GaAlAsSb [Pm, monoclinic], Sn$_\text{Al}$ (site 2 of 4), Sn doping level: 25%; DFT (LDA); calculated gap between the highest occupied and lowest unoccupied levels: 0.000 eV
HgZn$_{3}$Te$_{4}$ [P3m1, trigonal]; DFT-r2SCAN; cell length a: 4.387 Å; length of lattice vector c: 14.51 Å
wurtzite BN, N$_\text{B}$[0], 36-atom simulation cell; DFT-PBE; calculated largest energy gap near the Fermi level: 1.990 eV; calculated gap between the highest occupied and lowest unoccupied levels: 1.516 eV; vs experiment: undoped BN (hexagonal, P63/mmc): band gap = 6.4 eV (approximate)
In$_{2}$SeS [R3m, rhombohedral]; PET-MAD-S 1.6+D3(BJ) (machine-learned potential); elastic constant C$_{44}$: 10.19 GPa
MgZn$_{2}$Te$_{3}$ [Imm2, orthorhombic], Bi$_\text{Zn}$, site fraction 1/10; AM05; total spin moment m$_{s}$ of the cell: 0.999 μ_B; max. atomic spin moment m$_{s}$: 0.305 μ_B
GeSi$_{3}$ [C2, monoclinic], Si$_\text{Ge}$[0], 24-atom simulation cell; DFT-PBEsol; mean radial displacement of the defect's first coordination shell (positive outward): -0.034 Å; maximum host-atom displacement: 0.043 Å
Ti$_{2}$SiGe [Pmmm, orthorhombic]; DFT-PBE; cell length a: 3.665 Å; unit cell dimension b: 3.790 Å; length of lattice vector c: 4.447 Å
ZrTa$_{2}$C$_{3}$ [P$\bar{3}$m1, trigonal], (10$\bar{1}$0) face, 8.3 Å thick film; PET-OMAD-S (machine-learned potential); surface formation energy: 4.03 J/m²